BaIrTeO6 (space group P312) by r2SCAN and HSE06 (remark: signs depend on the cell's orientation) → piezoelectric stress coefficient (e14) -0.05 C/m², piezoelectric stress coefficient (e22) -0.14 C/m²
CoKO2 (space group #122) by r2SCAN+U and HSE06 (remark: signs depend on the cell's orientation) → piezoelectric stress coefficient (e14) 0.34 C/m², piezoelectric stress coefficient (e36) 2.15 C/m²
AlGaS3 (space group #9) by DFT-r2SCAN (remark: signs depend on the cell's orientation) → piezoelectric stress coefficient (e11) -0.13 C/m², piezoelectric stress coefficient (e12) -0.10 C/m², piezoelectric stress coefficient (e13) 0.07 C/m², piezoelectric stress coefficient (e15) -0.11 C/m², piezoelectric stress coefficient (e24) -0.14 C/m², piezoelectric stress coefficient (e26) -0.04 C/m²
GeO2 (space group #40) by DFT-r2SCAN (remark: signs depend on the cell's orientation) → piezoelectric stress coefficient (e15) -0.13 C/m², piezoelectric stress coefficient (e24) 0.25 C/m², piezoelectric stress coefficient (e31) -0.05 C/m², piezoelectric stress coefficient (e32) 0.11 C/m², piezoelectric stress coefficient (e33) -0.03 C/m²
FeP4Si4 (space group #1) by DFT-r2SCAN (remark: signs depend on the cell's orientation) → piezoelectric stress coefficient (e31) 0.04 C/m², piezoelectric stress coefficient (e32) 0.02 C/m², piezoelectric stress coefficient (e33) 0.10 C/m², piezoelectric stress coefficient (e34) 0.10 C/m², piezoelectric stress coefficient (e35) -0.08 C/m², piezoelectric stress coefficient (e36) 0.03 C/m²
In2Te5(I) (space group #9) by r2SCAN+rVV10 and r2SCAN (remark: signs depend on the cell's orientation) → piezoelectric stress coefficient (e11) 2.10 C/m², piezoelectric stress coefficient (e12) 0.01 C/m², piezoelectric stress coefficient (e13) -0.16 C/m², piezoelectric stress coefficient (e15) -0.92 C/m², piezoelectric stress coefficient (e24) -0.06 C/m², piezoelectric stress coefficient (e26) -0.05 C/m²
Ga2MgSe2Te2 (space group #5) by r2SCAN+rVV10 and r2SCAN (remark: signs depend on the cell's orientation) → piezoelectric stress coefficient (e14) 0.02 C/m², piezoelectric stress coefficient (e16) -0.11 C/m², piezoelectric stress coefficient (e21) -0.18 C/m², piezoelectric stress coefficient (e22) 0.02 C/m², piezoelectric stress coefficient (e23) 0.11 C/m², piezoelectric stress coefficient (e25) -0.01 C/m²
Mg3Se2Te (space group #9) by r2SCAN+rVV10 and r2SCAN (remark: signs depend on the cell's orientation) → piezoelectric stress coefficient (e11) 0.17 C/m², piezoelectric stress coefficient (e12) -0.17 C/m², piezoelectric stress coefficient (e13) -0.01 C/m², piezoelectric stress coefficient (e15) 0.12 C/m², piezoelectric stress coefficient (e24) 0.13 C/m², piezoelectric stress coefficient (e26) -0.18 C/m²
Ge2O7SrTi (space group #5) by DFT-r2SCAN (remark: signs depend on the cell's orientation) → piezoelectric stress coefficient (e34) -0.68 C/m², piezoelectric stress coefficient (e36) -0.15 C/m²
Ca2CuO8Rh3 (space group #8) by PBEsol+U (remark: signs depend on the cell's orientation) → piezoelectric stress coefficient (e11) 0.12 C/m², piezoelectric stress coefficient (e12) 0.26 C/m², piezoelectric stress coefficient (e13) -0.22 C/m², piezoelectric stress coefficient (e15) 0.76 C/m², piezoelectric stress coefficient (e24) 0.36 C/m², piezoelectric stress coefficient (e26) 0.31 C/m²
Mo3S6Se2W (space group #187) by r2SCAN+rVV10 and r2SCAN (remark: signs depend on the cell's orientation) → piezoelectric stress coefficient (e22) 0.04 C/m²
AlCuSeTe (space group #9) by DFT-r2SCAN (remark: signs depend on the cell's orientation) → piezoelectric stress coefficient (e11) -0.04 C/m², piezoelectric stress coefficient (e12) 0.03 C/m², piezoelectric stress coefficient (e13) 0.03 C/m², piezoelectric stress coefficient (e15) 0.01 C/m², piezoelectric stress coefficient (e24) 0.00 C/m², piezoelectric stress coefficient (e26) 0.00 C/m²
stannite CuInS4Zn2 (space group #121) by DFT-r2SCAN (remark: signs depend on the cell's orientation) → piezoelectric stress coefficient (e14) 0.15 C/m², piezoelectric stress coefficient (e36) 0.23 C/m²
Li3P7 (space group #19) by DFT-r2SCAN (remark: signs depend on the cell's orientation) → piezoelectric stress coefficient (e14) 0.11 C/m², piezoelectric stress coefficient (e25) 0.13 C/m², piezoelectric stress coefficient (e36) 0.14 C/m²
NaVO2F2 (space group P21) by DFT-r2SCAN (remark: signs depend on the cell's orientation) → piezoelectric stress coefficient (e34) 0.06 C/m², piezoelectric stress coefficient (e36) 0.00 C/m²
Hf7O16Ti (space group #1) by DFT-r2SCAN (remark: signs depend on the cell's orientation) → piezoelectric stress coefficient (e11) 0.07 C/m², piezoelectric stress coefficient (e12) -1.47 C/m², piezoelectric stress coefficient (e13) -1.67 C/m², piezoelectric stress coefficient (e14) -0.31 C/m², piezoelectric stress coefficient (e15) 0.29 C/m², piezoelectric stress coefficient (e16) -0.18 C/m²
Ge2HfO7Sr (space group #5) by DFT-r2SCAN (remark: signs depend on the cell's orientation) → piezoelectric stress coefficient (e34) -0.73 C/m², piezoelectric stress coefficient (e36) -0.07 C/m²
C4H2N5O6Rb (space group #7) by r2SCAN+rVV10 and r2SCAN (remark: signs depend on the cell's orientation) → piezoelectric stress coefficient (e11) 0.02 C/m², piezoelectric stress coefficient (e12) -0.03 C/m², piezoelectric stress coefficient (e13) -0.17 C/m², piezoelectric stress coefficient (e15) -0.03 C/m², piezoelectric stress coefficient (e24) 0.15 C/m², piezoelectric stress coefficient (e26) -0.04 C/m²
LaN3W (space group #161) by DFT-r2SCAN (remark: signs depend on the cell's orientation) → piezoelectric stress coefficient (e15) -6.69 C/m², piezoelectric stress coefficient (e22) -1.22 C/m², piezoelectric stress coefficient (e31) -1.92 C/m², piezoelectric stress coefficient (e33) -4.44 C/m²
LiAlSi2O6·H2O (space group P1) by DFT-r2SCAN (remark: signs depend on the cell's orientation) → piezoelectric stress coefficient (e21) -0.03 C/m², piezoelectric stress coefficient (e22) 0.01 C/m², piezoelectric stress coefficient (e23) -0.01 C/m², piezoelectric stress coefficient (e24) 0.06 C/m², piezoelectric stress coefficient (e25) 0.06 C/m², piezoelectric stress coefficient (e26) -0.03 C/m²
CuFeSe2 (space group #111) by r2SCAN and PBEsol+U (remark: signs depend on the cell's orientation) → piezoelectric stress coefficient (e14) 0.07 C/m², piezoelectric stress coefficient (e36) 0.24 C/m²
CaF10Fe2 (space group #7) by r2SCAN+U and HSE06 (remark: signs depend on the cell's orientation) → piezoelectric stress coefficient (e31) -0.14 C/m², piezoelectric stress coefficient (e32) -0.13 C/m², piezoelectric stress coefficient (e33) -0.13 C/m², piezoelectric stress coefficient (e35) -0.05 C/m²
kesterite Cu2Se4SiZn by DFT-r2SCAN (remark: signs depend on the cell's orientation) → piezoelectric stress coefficient (e14) -0.06 C/m², piezoelectric stress coefficient (e15) 0.00 C/m², piezoelectric stress coefficient (e31) -0.03 C/m², piezoelectric stress coefficient (e36) -0.01 C/m²
SrMnSeO6 (space group P312) by r2SCAN+U and HSE06 (remark: signs depend on the cell's orientation) → piezoelectric stress coefficient (e14) 0.01 C/m², piezoelectric stress coefficient (e22) -0.18 C/m²